Simulation summary

compound; system; functional; remark; ΔE_rxn per atom removed (overall reaction) [eV]
fluorinated α-Al2O3(0001), with 15.3 F per nm²; reaction Al* + 3 F* + 3 HI(g) → Al vacancy + AlI3(g) + 3 HF(g) at a top Al atom (originally bonded to 3 O and 3 F), 1.37 nm² cell; RPBE//r²SCAN+rVV10; r2SCAN+rVV10 missed its lab check on which materials etch; 3.27
β-ZrF4(100) with one additional formula unit of ZrF4; reaction Zr* + 4 F* + 4 HCl(g) → ZrCl4(g) + 4 HF(g) at the added Zr atom (originally bonded to 6 F), 1.54 nm² cell; ωB97M-V//r²SCAN+rVV10; r2SCAN+rVV10 missed its lab check on which materials etch; 2.92
amorphous AlF3; reaction Al* + 3 F* + 3 H2(g) → Al vacancy + AlH3(g) + 3 HF(g) at a top Al atom (originally bonded to 5 F), 1.39 nm² cell; RPBE//r²SCAN+rVV10; "r2SCAN+rVV10 missed its lab check on which materials etch; one site of one small amorphous model"; 7.23